{"formula": "orthorhombic K3Co2Cl2F5", "sg": "Imm2, no. 44", "xc": "r2SCAN+U", "minimum Co–F interatomic distance [Å]": 2.01, "minimum Co–Cl interatomic distance [Å]": 2.41, "minimum K–F interatomic distance [Å]": 2.83}
{"formula": "Y4Se7S", "sg": "P1", "xc": "r2SCAN", "heat of formation [eV atom⁻¹]": -1.83}